compound & symmetry & case & method & remark & result & experimental value \\
\hline
Cd$_3$Hg$_2$Se$_7$Zn$_2$ & R3m, no. 160 & - & r2SCAN & - & mean lattice thermal conductivity at 300 K 1.121 W/(m K); lattice thermal conductivity across the c axis at 300 K 1.318 W/(m K); lattice thermal conductivity along the c axis at 300 K 0.728 W/(m K); mean lattice thermal conductivity at 300 K with a single isotope of each element 1.132 W/(m K) & - \\
C$_3$Ta$_2$WZr & R3m, no. 160 & - & PBEsol & without LO-TO splitting & top optical phonon 680 cm-1 & - \\
rhombohedral perovskite lanthanum gallium oxide & - & - & r2SCAN & - & lattice constant a 5.531 Å; lattice constant c 13.35 Å; density 7.229 g/cm³; mean distance to the nearest neighbour 2.066 Å; shortest distance from La to its first shell of neighbours 2.428 Å; longest distance from La to its first shell of neighbours 2.428 Å & a = 5.543, c = 13.437 Å (trigonal); LaGaO3 (perovskite, Pnma): density = 7.208 g/cm³ (from unit-cell volume) \\
rutile TiO2 & P42/mnm & - & mBJ & - & computed smallest direct gap 2.729 eV & smallest direct gap = 3.2 eV (rutile) \\
Cd2Be2STe3 & P3m1 & - & HSE06 & - & volume 26.3 Å³/atom & - \\
diruthenium trioxide (Ru$_2$O$_3$) & R$\bar{3}$c, no. 167 & - & PBEsol & - & volume 10.3 Å³/atom & - \\
Mg$_2$OS & Pmmn, no. 59 & (001)-plane biaxial strain: +1.6% & AK13 & - & computed band gap 5.02 eV & - \\
CaIn$_2$Se$_4$ & Fd$\bar{3}$m, no. 227 & - & PBEsol & - & energy of formation -0.85 eV/atom & - \\
calcium indium oxide (CaIn$_2$O$_4$) & Fd$\bar{3}$m, no. 227 & - & r2SCAN+D3(BJ) & - & mean electron mass 0.32 m_e & - \\
Lu3NbO7 & Cmcm & - & r2SCAN+D3(BJ)-ATM & - & hole mass (harmonic mean over directions) 3.422 m_e & - \\
Au$_2$CaLa & Fm$\bar{3}$m, no. 225 & - & HSE12s+SOC & - & computed band gap 0.00 eV & - \\
HfNbTe$_6$Zr & P3m1, no. 156 & - & r2SCAN+rVV10 & without LO-TO splitting & top optical phonon 238 cm-1 & - \\
HfNZr & Pmn2$_1$, no. 31 & - & r2SCAN+SOC & - & density of states within about 0.2 eV of the Fermi level 0.416 states/eV per atom & - \\
ordered PbSe$_{0.8}$Te$_{0.2}$ & R$\bar{3}$m, no. 166 & (0001)-plane biaxial strain: -1% & r2SCAN & - & lowest optical phonon at the zone centre (negative if imaginary) 23.28 cm⁻¹ & - \\
CHfNV & Pmn2$_1$, no. 31 & - & HSE06 & - & computed band gap 0.00 eV & - \\
SnGe2C & R3m & at 4 GPa & BEEF-vdW & - & volume 19.4 Å³/atom & - \\
C$_4$Cr$_2$MoSi & P3m1, no. 156 & - & r2SCAN & - & density 5.014 g/cm³; mean distance to the nearest neighbour 1.932 Å; lattice constant a 3.138 Å; lattice constant c 10.72 Å; mean distance from the Cr site to its 4 nearest neighbours 1.951 Å & - \\
C$_2$F$_6$S & P2$_1$/m, no. 11 & - & LDA & - & volume 12.3 Å³/atom & - \\
Au$_3$RbSi & R3m, no. 160 & +1.5% (11$\bar{2}$0) biaxial strain, out-of-plane dimension fixed & r2SCAN & - & energy relative to the unstrained cell 4.516 meV/atom; mean in-plane stress, positive in tension 1.980 GPa & - \\
CNVW & P3m1, no. 156 & +0.8% strain applied along the [11$\bar{2}$0] axis & PBEsol & doubtful & phonon-limited resistivity at 300 K 22.5 μΩ cm & - \\
copper trifluoride (CuF$_3$) & C2/m, no. 12 & (001)-plane biaxial strain: -2.4% & rVV10 & without LO-TO splitting & top optical phonon 484 cm-1 & - \\
ordered W$_{0.8}$Mo$_{0.2}$ & P$\bar{1}$, no. 2 & - & r2SCAN+SOC & - & volume 15.9 Å³/atom & - \\
W6AlGe & Pm-3 & - & MACE-MPA-0 (machine-learned potential) & - & shear modulus (Hill average) 118.2 GPa; Young's modulus (Hill average) 315.7 GPa; elastic constant C11 545.9 GPa; elastic constant C12 208.2 GPa; elastic constant C44 92.77 GPa; Poisson's ratio (Hill average) 0.336 & - \\
AsCaCu & P6$_3$/mmc, no. 194 & - & r2SCAN & - & bulk modulus 70 GPa & - \\